DFT results

Within HSE06 on r2SCAN geometries, rutile GeO2 (P42/mnm) with Cl on 2.08% of the O sites (1.5×10²¹ cm⁻³) (periodic array of neutral dopants, at the undoped r2SCAN lattice, no spin-orbit coupling) (remark: this method missed its lab check) is found to have a calculated change in the band gap (undoped host with as many electrons in jellium) of -0.132 eV, a rise of the absorption edge (undoped host with as many electrons in jellium) of 1.462 eV, an optical effective mass (undoped host with as many electrons in jellium) of 0.455 m_e and a unscreened plasma energy (undoped host with as many electrons in jellium) of 2.13 eV.
O at the Σ = 9 (114)[1-10] symmetric tilt grain boundary in fcc Rh (interstitial, 3.26 solute atoms per nm²) was studied in r2SCAN + Landauer transport (remark: this method missed its lab check on pure metals' clean boundaries; may not be converged), where its specific resistance added to the clean boundary's equals 0.161 fΩ m², its specific resistance equals 0.570 fΩ m², its mean electron reflection probability equals 57.5 % and its Landauer conductance per area equals 1.008 ×10¹⁵ S/m².
Within hybrid DFT (HSE06), an added Cl atom (bonded to 1 Si at 2.00 Å; 4.9 Å into the amorphous SiO2 from the interface) at a Si dangling bond (backed by three O) with added Cl (charge 0; 4.6 Å into the amorphous SiO2 from the interface) in a stack of SiO2 on Si0.75Ge0.25(110) strained to Si (remark: one small model of the interface) is found to have an intrinsic-atomic-orbital (IAO) charge of Cl (ground state) of -0.27 e.
the As_Ga substitutional defect near the Al2O3/In0.5Ga0.5As(001) interface (cation-terminated In0.5Ga0.5As face) (6.5 Å into the In0.5Ga0.5As from interface 1, the upper cation-terminated (001) face of In0.5Ga0.5As against Al2O3, at a site bonded to 4 As) was studied in hybrid DFT (HSE06) (remark: one site in one model; this method missed its lab check), where its vertical level above valence band of In0.5Ga0.5As (charge +1 to 0) equals 0.59 eV, its relaxation energy after the vertical transition (charge +1 to 0) equals 0.20 eV, its vertical level above valence band of In0.5Ga0.5As (charge 0 to +1) equals 0.17 eV, its relaxation energy after the vertical transition (charge 0 to +1) equals 0.23 eV and its mass-weighted displacement ΔQ between the charge states (+1/0) equals 4.5 amu^½ Å.
An ordered monolayer of the amine C4H11N (R-NH2 → RNH2*, R = butyl) on clean copper (110) surface was studied in rev-vdW-DF2 (remark: not checked against measurements; a thicker slab binds a little more weakly; a small difference, which magnifies errors), where its reaction energy per added molecule (on going from 3.72 to 4.46 per nm², negative if favourable) equals -0.6 eV and its reaction energy per added molecule (on going from 4.46 to 5.58 per nm², negative if favourable) equals -0.8 eV.
Within optB86b-vdW, a bilayer of α-In2Se3-type In2S3 (fourfold side down) sliding from AbBcA BcCaB to AbBcA CaAbC stacking (sites lettered from the bottom, anions in capitals) (remark: not checked against measurements; rough, as the gap is nearly or fully closed; a layer's own planes slip at some shifts, so it may keep its form only by symmetry; this method probably binds layers somewhat too strongly) is found to have an interlayer binding energy (in AbBcA BcCaB stacking) of 19.76 meV/Å².
Within rev-vdW-DF2, SiN(CH2CH(CH3)(O))(CH3)2 adsorbed on Ni(111) (remark: this method missed its lab check) is found to have a formation energy (against CH4(g), H2O(g), NH3(g), SiH4(g) and H2(g)) of 2.58 eV.
Within DFT (r2SCAN), a Ga vacancy near the HfO2/GaAs(110) interface (5.0 Å into the GaAs from interface 2, the lower (110) face of GaAs against HfO2, at a site bonded to 4 As) (remark: one site in one model; one charge is only metastable; the defect moves or rebonds away from this site; a broken-symmetry spin state; the same calculation in HSE06 missed its lab check) is found to have a transition level above valence band of GaAs (0/-1) of -0.10 eV.
Within HSE06 on r2SCAN geometries, a Zn atom (bonded to 5 O at 2.01 to 2.25 Å) in non-crystalline Ga-Zn oxide of metal composition Ga:Zn = 1:1 (defect-free, quenched sample 7) (remark: such values missed their lab check; a learned potential made the glass) is found to have a quadrupole coupling C_Q of ⁶⁷Zn of 14.9 MHz.
An O atom (bonded to 4 In; 3.37 Å from the defect) at an O vacancy with one H 2.6 Å away (charge -1; as H on metal; the missing O was bonded to 2 In and 1 Ga; the metals nearest to the vacant site are In at 1.4 Å, In at 1.9 Å, Ga at 2.2 Å, In at 3.4 Å and In at 3.4 Å) in amorphous In-Ga oxide (In:Ga = 2:1) was studied in LAK on r2SCAN geometries (remark: such values missed their lab check; a learned potential made the glass; metals trap two of the electrons, and in HSE06 such forms are almost never as stable as charge +1), where its quadrupole coupling C_Q of ¹⁷O equals 1.90 MHz.
An ordered monolayer of the carboxylic acid C12H24O3 (R-COOH → RCOO* + ½ H2, R = 11-hydroxyundecyl) on pristine (110) face of NiAl (4.33 molecules per nm², 1 per cell) was studied in rev-vdW-DF2 (remark: this kind of calculation missed its lab check; such tilts were far too large), where its tilt of the tails from the surface normal equals 40 degrees.
Within PBEsol ΔSCF on r2SCAN+rVV10 geometries, an O atom (bonded to H and C, and to Al of the surface; accepting an H bond from O, donating an H bond to O) of intact adsorbed MeOH on hydroxylated α-Al2O3(1-102) surface with 4.1 terminal and 4.1 bridging OH groups per nm² (coverage 0.82 per nm²) (remark: not checked against measurements) is found to have a core-level O 1s binding-energy shift (relative to O bonded to H and C in gaseous MeOH) of -0.67 eV.
Within r2SCAN on r2SCAN+rVV10 geometries, an N atom (in a molecule with no bond to the surface; bonded to 3 C; one of 2 alike) of intact adsorbed 1,3-dimethylimidazol-2-ylidene on OH/H-terminated Si(100)-(2×1) (one of each per dimer, all OH on the same side of the dimer row) (coverage 0.85 per nm²) (remark: the surface is metastable, as it has a lower form; at best metastable, as a reacted form is lower) is found to have a Bader charge of N (ground state) of -1.35 e.
bare GaAs(110) following fluorine adsorption, 1.5 × 10¹⁴ cm⁻² F added (1.35 nm² cell) was studied in HSE06//r2SCAN+rVV10 (remark: a rebuilt layer, which a real surface needn't reach; r2SCAN+rVV10 missed its lab check on level shifts), where its shift of the vacuum level from the unmodified surface (against the potential deep in the slab) equals 0.29 eV.
OH(ads) on PF3-precovered Mo(110) with a PF3 areal density of 3.6 × 10^14 cm⁻² (1.12 nm² cell) was studied in rev-vdW-DF2 (remark: this method missed its lab check on clean surfaces), where its formation energy (against H2O(g) and H2(g)) equals -1.58 eV and its change in adsorption energy from the clean surface (positive if weaker) equals -0.17 eV.
A scandium atom occupying a magnesium lattice site (ScMg) in ordered Mg0.5Zn0.5Se [P-4m2] (an ordered alloy, with the pure elements as reservoirs) was studied in r2SCAN+rVV10 with HSE06 band edges (remark: not checked against measurements), where its formation energy with Fermi level in mid gap equals -0.74 eV and its most stable charge with Fermi level in mid gap equals 1 e.
Within DFT (r2SCAN), C_Si at the C core of the basal 90° Shockley partial in carborundum [P6_3mc] (4H polytype, Burgers vector 1/3⟨1-100⟩, line along ⟨11-20⟩, glide plane (0001), core structure: glide set, with the double-period reconstruction, one defect per 12.3 Å of line) (remark: this method missed its lab check in Si) is found to have a binding energy to the dislocation (positive if they attract, charge 0) of 1.01 eV.
(Sc, V) co-doped monoclinic HfO2 (P21/c) with 3.12% Sc and 3.12% V on the cation sites (stress-free, one quasi-random Hf30ScVO64 cell) was studied in DFT (LDA) (remark: not checked against measurements), where its calculated band gap (counting any defect levels) equals 1.55 eV.
atomic H on PF3-precovered Ir(111) (2.9 PF3/nm²) (1.03 nm² cell) was studied in RPBE//rev-vdW-DF2 (remark: the same calculation in rev-vdW-DF2 missed its lab check on clean surfaces), where its formation energy (against H2(g)) equals -0.35 eV and its change in adsorption energy from the clean surface (positive if weaker) equals 0.03 eV.
Within HSE06+rVV10 on r2SCAN+rVV10 geometries, Fe single atom on freestanding graphene with a one-hexagon pore whose 6 edge atoms are singly passivated by H (remark: the same calculation in r2SCAN+rVV10 missed its lab check; the top is a crossing of two electronic states) is found to have an energy relative to the free atom (at the transition state for passing through) of 0.59 eV and an energy relative to an adatom on the pristine sheet (at the transition state for passing through) of 0.72 eV.
the breaking of the Si-C bond by H2O attack on SiF3-CH3 (a molecular model of low-k organosilicate) in aqueous media (1 further explicit water, in pure water, associative path) was studied in B3LYP-D4/C-PCM (remark: this method missed its lab check), where its Gibbs energy rise at 25 °C (between the two points that set ωB97M-V's barrier) equals 172.1 kJ/mol.
the reaction in which H2O2 in water oxidizes the gallium–arsenic bond of the GaAs model cluster Ga(OH)2(H2O)-AsH2 (1 further explicit water, etchant at 1 mol/L, multistep oxidation) was studied in r2SCAN-D4/SMD//B3LYP-D4 (remark: this method missed its lab check; B3LYP-D4 and ωB97M-V disagree, so the saddle may be misplaced; the metal has fewer neighbors than in many solids, so may react far more easily than its film; the metal may hold too few waters; ωB97M-V's barriers on metals are below measured ones), where its log10 of the Eyring rate per bond in s⁻¹ (25 °C, 1 mol/L of etchant) equals 0.8.
Within r2SCAN+rVV10, the reaction O-H* + Mg(EtCp)2 → O-Mg(EtCp)* + EtCpH (first ligand exchange) on α-cristobalite SiO2(101) slab with 4.9 single Si–OH groups per square nanometer of surface (1.63 nm² cell) (remark: not checked against measurements) is found to have a reaction energy (from the separated reactants to the separated products) of -0.24 eV, a reaction energy (from the separated reactants to the separated products, at the best site found) of -1.02 eV, a reaction energy (from the separated reactants to the adsorbed products, before desorption) of -1.43 eV and a desorption energy of the gaseous product of 1.19 eV.
An O atom (bonded to 2 In and 2 Zn; to 2 In and 1 Zn without the defect; 3.62 Å from the defect) at an O vacancy with one H 4.2 Å away (charge -1; as H on metal; the missing O was bonded to 1 In and 2 Ga; the metals nearest to the vacant site are Zn at 1.7 Å, In at 1.8 Å, In at 2.3 Å, In at 2.4 Å and Ga at 3.5 Å) in amorphous In-Ga-Zn oxide (In:Ga:Zn = 4:1:1) was studied in DFT (r2SCAN) (remark: such values missed their lab check; a learned potential made the glass; metals trap two of the electrons, and in HSE06 such forms are almost never as stable as charge +1), where its quadrupole coupling C_Q of ¹⁷O equals 3.95 MHz and its field-gradient asymmetry η equals 0.38.